DFT results

formula & symmetry & case & theory & remark & result & measured \\
\hline
Ru$_{9}$Ir$_{7}$ & No. 156 & substitutional gold on the ruthenium site (AuRu) (site 8 of 9), x_Au = 11.1% & TPSS & - & average DOS within approximately ±0.4 eV of the Fermi level 0.918 states/eV per atom & - \\
Pb$_{3}$SnSSe$_{3}$ & No. 25 & substitutional phosphorus on the selenium site (PSe) (site 2 of 3), sublattice concentration 1/12 & SevenNet-l3i5 (machine-learned potential) & - & substitution energy 1.11 eV & - \\
LiMnPO$_{5}$ & No. 2 & neutral manganese vacancy (VMn) (site 2 of 2), 32-atom supercell & AM05+U & doubtful & largest local spin magnetic moment μ$_{spin}$ 2.872 μB & - \\
RbYTl$_{2}$I$_{6}$ & No. 146 & - & DD-RSH-CAM & - & calculated band gap 4.73 eV & - \\
GaPSe$_{3}$Te & No. 1 & substitutional aluminum on the gallium site (AlGa), sublattice concentration 1/6 & TM & doubtful: it includes the strain energy of another functional's geometry & substitution energy -0.42 eV & - \\
dizirconium silicide & No. 139 & - & DFT-r2SCAN & - & a-axis length 3.911 Å; lattice parameter c 15.29 Å; calculated density 5.978 g/cm³; ⟨d$_{NN}$⟩ 2.771 Å; shortest interatomic distance 2.766 Å & Zr2Si (tetragonal, I4/mcm): density 5.99 g/cm³ (theoretical density) \\
Np$_{2}$Pd$_{2}$In & No. 127 & - & DFT-r2SCAN & not the ground state & formation energy from the elements -0.62 eV/atom & - \\
trimanganese silicide & No. 59 & (100) facet, 8.2 Å thick film & DFT-r2SCAN & - & average DOS within approximately ±0.2 eV of the Fermi level 0.805 states/eV per atom; spin polarization near the Fermi level -15.97 %; largest local spin magnetic moment μ$_{spin}$ 3.133 μB & - \\